{"compound": "Rh3PtGa2", "space_group": "P2/m", "method": "SevenNet-l3i5 (machine-learned potential)", "softest optical mode frequency at q = 0 (negative if unstable) [cm⁻¹]": 60.69}
{"compound": "Y6InBiO2", "space_group": "Fm-3m", "system": "-0.5% uniaxial strain along [110]", "method": "GGA-PBEsol", "softest optical mode frequency at q = 0 (negative if unstable) [cm⁻¹]": 68.34}
{"compound": "TaGe2 (tantalum digermanide)", "space_group": "P6_222", "system": "at 5 GPa", "method": "HSE", "softest optical mode frequency at q = 0 (negative if unstable) [cm⁻¹]": 70.49}
{"compound": "HfTi2S6", "space_group": "P-31m", "method": "rVV10", "softest optical mode frequency at q = 0 (negative if unstable) [cm⁻¹]": 41.81}
{"compound": "In4AsP3", "space_group": "Pm-3m", "system": "-2% uniaxial strain along [110]", "method": "GFN1-xTB (tight binding)", "softest optical mode frequency at q = 0 (negative if unstable) [cm⁻¹]": 30.19}
{"compound": "Hg4MnSe2Te3", "space_group": "Imm2", "method": "PET-OMat-S (machine-learned potential)", "remark": "not the ground state", "softest optical mode frequency at q = 0 (negative if unstable) [cm⁻¹]": 19.08}
{"compound": "rhombohedral bismuth telluride", "space_group": "R-3m", "system": "-2.4% uniaxial strain along [1-100]", "method": "r2SCAN+D3(BJ)", "softest optical mode frequency at q = 0 (negative if unstable) [cm⁻¹]": 38.55}
{"compound": "Sc2ZrCu3", "space_group": "P4/mmm", "method": "GGA-PBEsol", "softest optical mode frequency at q = 0 (negative if unstable) [cm⁻¹]": 86.76}